DFT results

HfTiBr3Cl3 in No. 162, 2 + 2 superlattice | r2SCAN+D3(BJ) | density: 4.296 g/cm³ | mean nearest-neighbour (NN) spacing: 2.528 Å | a-axis length: 6.499 Å | unit cell dimension c: 12.10 Å | average nearest-neighbor distance around Br (CN = 2): 2.628 Å | average nearest-neighbor distance around Cl (CN = 2): 2.457 Å
ErIrGe3 in No. 107 | DFT-PBEsol | density: 10.20 g/cm³ | mean nearest-neighbour (NN) spacing: 2.545 Å | a-axis length: 4.337 Å | unit cell dimension c: 9.993 Å | average nearest-neighbor distance around Ge (CN = 4): 2.562 Å
PtAuNiGa in P4/mmm, 2 + 2 superlattice | DFT-PBEsol | density: 15.32 g/cm³ | mean nearest-neighbour (NN) spacing: 2.654 Å | a-axis length: 3.947 Å | unit cell dimension c: 14.48 Å | average nearest-neighbor distance around Pt (CN = 12): 2.684 Å | average nearest-neighbor distance around Au (CN = 12): 2.748 Å
MoPdCo2Ge2 in No. 99 | DFT (r2SCAN) | density: 9.551 g/cm³ | mean nearest-neighbour (NN) spacing: 2.398 Å | a-axis length: 3.663 Å | unit cell dimension c: 6.032 Å | average nearest-neighbor distance around Co (CN = 12): 2.568 Å
SnPbO2 in No. 28, 1 + 1 superlattice | r2SCAN+rVV10 | density: 8.101 g/cm³ | mean nearest-neighbour (NN) spacing: 2.145 Å | a-axis length: 4.546 Å | lattice parameter b: 5.538 Å | unit cell dimension c: 5.829 Å | average nearest-neighbor distance around Pb (CN = 4): 2.365 Å
TiPt2Se3S3 in R3, 1 + 1 superlattice | HSE06+D3 | density: 6.823 g/cm³ | mean nearest-neighbour (NN) spacing: 2.418 Å | a-axis length: 6.116 Å | unit cell dimension c: 17.38 Å | average nearest-neighbor distance around Se (CN = 3): 2.517 Å | average nearest-neighbor distance around S (CN = 3): 2.397 Å
Sc3Ru2Fe in No. 123 | DFT-PBEsol | density: 6.920 g/cm³ | mean nearest-neighbour (NN) spacing: 2.720 Å | a-axis length: 3.167 Å | unit cell dimension c: 9.397 Å | average nearest-neighbor distance around Fe (CN = 8): 2.732 Å
LaCuAuGaGe in Imm2, 1 + 1 superlattice | DFT (r2SCAN) | density: 9.186 g/cm³ | mean nearest-neighbour (NN) spacing: 2.681 Å | a-axis length: 4.339 Å | lattice parameter b: 4.341 Å | unit cell dimension c: 10.40 Å | average nearest-neighbor distance around Ge (CN = 5): 2.553 Å